Simulation summary

| Compound | Symmetry | Case | Method | Remark | Result | observed |
|---|---|---|---|---|---|---|
| C2HfSi | R3m | +2.25% shear strain between [11-20] and [1-100] | DFT (r2SCAN) | doubtful: the k-points may have missed a band edge, or a crossing of bands | calculated band gap 1.49 eV | - |
| SnO2 (tin dioxide) | Fd-3m | at 1.5 GPa | GLLB-SC | - | mean electron mass 0.33 m_e | SnO2 (P42/mnm) at ambient pressure: electron mass = 0.3 m_e (density-of-states) |
| CCdFKO3 | P-6m2 | - | GLLB-SC | - | mean electron mass 0.50 m_e | - |
| Heusler LuCu2In | Fm-3m | at 10 GPa | DFT (PBE) | - | density of states within about 0.2 eV of the Fermi level 0.320 states/eV per atom; mean Fermi velocity 7.034 10⁵ m/s | - |
| MoS6W2 | - | two-dimensional (2D) nanosheet, +1.2% uniaxial strain along a shortest lattice vector | HSE03 | - | electron affinity 3.88 eV | - |
| hexagonal ditantalum nitride | P-31m | +2.4% uniaxial strain along [0001] | DFT (PBE) | - | volume 13.6 Å³/atom | - |
| Rb2TaNbO6 | Pm | - | SCAN | doubtful: it includes the strain energy of another functional's geometry | energy of formation -2.75 eV/atom | - |
| Cu2GaInO4 | P-3m1 | - | DFT-LDA | - | mean electron mass 0.45 m_e | - |